First-principles data

Crystal, Symmetry, System, Method, Remark, Result
F7 In1 Sc2, Cmmm, "V_F^0 (site 2 of 3), 30-atom cell", r2SCAN, -, total magnetic moment per cell 1 μ_B; maximum spin magnetic moment on a single atom 0.098 μ_B
GaAlBN3, Cmc21, "neutral B interstitial, 24-atom cell", LDA, -, total magnetic moment per cell 1 μ_B; maximum spin magnetic moment on a single atom 0.230 μ_B
MgSc2HfO6, R3, "Nb substituting for Hf, 1 in 4", r2SCAN, -, total magnetic moment per cell 0.999 μ_B
ordered Sn0.25Ge0.75O2, P2/m, "N_O (site 3 of 4), 1 in 32", BEEF-vdW, -, total magnetic moment per cell 1 μ_B; maximum spin magnetic moment on a single atom 0.602 μ_B
Al4 N3 P1, Pm, "F_i^0, 32-atom cell", MGGAC, doubtful, total magnetic moment per cell 0.334 μ_B; maximum spin magnetic moment on a single atom 0.053 μ_B
Al3 In4 P7, R3m, "V_Al^0 (site 2 of 3), 42-atom cell", r²SCAN+D4, "doubtful: the moment doesn't fit the electron count, so bands are partly filled on this k-mesh", total magnetic moment per cell 0.875 μ_B; maximum spin magnetic moment on a single atom 0.089 μ_B
Fe1 Mn1 Sn1 Ta1, F-43m, "V_Mn^0, 32-atom cell", r2SCAN, "doubtful: the moment doesn't fit the electron count, so bands are partly filled on this k-mesh", total magnetic moment per cell 30.55 μ_B; maximum spin magnetic moment on a single atom 3.041 μ_B
Al2 B3 Ga2 P7, Cm, "V_B^0 (site 1 of 3), 42-atom cell", PBEsol, "doubtful: the moment doesn't fit the electron count, so bands are partly filled on this k-mesh", total magnetic moment per cell 0.501 μ_B; maximum spin magnetic moment on a single atom 0.072 μ_B
Al4 As1 Ga4 P7, P1, "H_i^0, 32-atom cell", PBEsol+D3, doubtful, total magnetic moment per cell 0.000 μ_B; maximum spin magnetic moment on a single atom 0.000 μ_B
YbRh2, Fd-3m, "neutral Yb vacancy, 24-atom cell", HSE06, doubtful, total magnetic moment per cell 3.988 μ_B
Al1 Co1 Mn2, F-43m, "Ga_Co, 1 in 8", PBEsol, doubtful, total magnetic moment per cell 16 μ_B; maximum spin magnetic moment on a single atom 2.465 μ_B
3R beta-CuCNS, -, "Ru_Cu, 1 in 8", MS0, -, total magnetic moment per cell 2.999 μ_B; maximum spin magnetic moment on a single atom 1.967 μ_B
Fe2B2O5, P-1, "neutral Fe-on-B antisite (site 1 of 2), 36-atom cell", HISS, -, total magnetic moment per cell 37 μ_B; maximum spin magnetic moment on a single atom 4.014 μ_B
double perovskite Ca2FeSbO6, -, "Sb_Fe^0, 40-atom cell", r2SCAN, not the ground state, total magnetic moment per cell 13 μ_B; maximum spin magnetic moment on a single atom 3.730 μ_B
Mg3ZnO4, P-43m, "P substituting for O, 1 in 16", N12, -, total magnetic moment per cell 1 μ_B; maximum spin magnetic moment on a single atom 0.312 μ_B
α-K3NiO2, -, "H_i^0, 24-atom cell", r²SCAN+rVV10, -, total magnetic moment per cell 5 μ_B; maximum spin magnetic moment on a single atom 1.267 μ_B